Calculated properties

1. Hf3Zr3Ti2N8 (space group Cm), neutral zirconium vacancy (site 2 of 3), 48-atom supercell, referenced to the pure elements: PBEsol formation energy 3.0 eV
2. NaMgSb (space group P4/nmm), tellurium replacing antimony, 1 out of 16: LDA (remark: doubtful: it includes the strain energy of another functional's geometry) substitutional energy -0.2 eV
3. CaSb3 (space group C2/m), neutral interstitial oxygen, in the antimony-rich limit, using a cell of 32 atoms: PBEsol formation energy -2.3 eV
4. VMo2B2 (101) (space group P4/mbm), slab thickness = 5.5 Å: PBEsol surface energy γ 3.8 J/m2
5. Pd7Al3 (110) (space group C2/m), slab thickness = 15.4 Å: HSE06 work function Φ 4.6 eV
6. La4Ni5PtMn2Si8 (space group I-42m): r2SCAN near-Fermi-level density of states (DOS, window half-width ≈ 0.4 eV) 0.472 states/eV per atom, near-EF spin polarization 9.10 %, max. atomic spin moment ms 3.550 Bohr magnetons, ΔH_mix relative to La2Ni3MnSi4 (P-4m2) and La2Pt3MnSi4 (P-4m2) -11.23 meV atom⁻¹
7. LiAgSO4 (space group I-4), (100) surface, 7.6 Å film: MS0 (remark: doubtful: it includes the strain energy of another functional's geometry) surface energy γ 0.3 J/m2
8. NpAl4 (100) (space group Imma), slab thickness = 4.4 Å: PBEsol (remark: not the ground state) work function Φ 3.7 eV
9. PdTe2 (palladium ditelluride) (space group P-3m1), beryllium replacing palladium, 1 out of 9: r2SCAN near-Fermi-level density of states (DOS, window half-width ≈ 0.4 eV) 0.438 states/eV per atom
10. Sr3SiO5 (tristrontium silicate) (space group P4/ncc), indium replacing silicon, 1 out of 4: r2SCAN lattice parameter a 6.986 Å, lattice parameter c 11.10 Å, average of the 4 shortest interatomic distances from the doping site 2.011 Å, relative change in mean atomic volume 3.720 %
11. RhPd4 (space group R-3m), neutral interstitial nitrogen, in the palladium-rich limit, using a cell of 35 atoms: PBEsol formation energy 1.0 eV
12. TaMoN (space group P4/nmm): PBEsol near-Fermi-level density of states (DOS, window half-width ≈ 0.2 eV) 0.266 states/eV per atom
13. Fe2NiAl3 (space group P4/mmm), Zn substituting for Al (next to 6 Al, 4 Fe and 4 Ni), 1 in 12: r2SCAN near-Fermi-level density of states (DOS, window half-width ≈ 0.4 eV) 0.669 states/eV per atom, near-EF spin polarization -48.38 %, net spin magnetisation per cell 5.085 Bohr magnetons, max. atomic spin moment ms 1.129 Bohr magnetons
14. Cu2HgSnSeS3 (space group Cm): LDA (remark: doubtful: it includes the strain energy of another functional's geometry) ΔH_mix relative to Cu2HgSnSe4 (I-42m) and Cu2HgSnS4 (I-42m) 2.197 meV atom⁻¹
15. Cs2SrMnBr6 (10-10) (space group P-3m1), slab thickness = 20.0 Å: HSE06 IP 6.2 eV
16. ZrSHBr (space group R3m), 2D sheet, 2L: vdW-DF3-opt1 (remark: doubtful) IP 6.9 eV
17. Sc6As5Se (space group C2/m): LDA near-Fermi-level density of states (DOS, window half-width ≈ 0.4 eV) 0.222 states/eV per atom
18. MnGeTe3 (space group R-3): LDA magnetization M 0.7 μB per atom
19. Pd2B (001) (space group Pnnm), slab thickness = 6.2 Å: HSE06 calculated band-gap energy 0.0 eV
20. Y2Cu3GaGe4 (space group P-4m2), neutral Ge vacancy (site 2 of 3), 30-atom cell: BEEF-vdW near-Fermi-level density of states (DOS, window half-width ≈ 0.4 eV) 0.275 states/eV per atom
21. Sr2SbNO3 (space group Cmcm): LDA (remark: doubtful: it includes the strain energy of another functional's geometry) ΔHf -2.2 eV per atom
22. ZrSSe (010) (space group Pnma), slab thickness = 5.8 Å: PBEsol IP 5.0 eV
23. NaIBr3 (space group P-1), sulfur replacing bromine (3-fold site), 1 out of 18: PBEsol substitutional energy 1.6 eV
24. Y2Au2Pb (space group P4_2/mnm): PET-OMat-S (machine-learned potential) cell volume per atom 24 Å^3/atom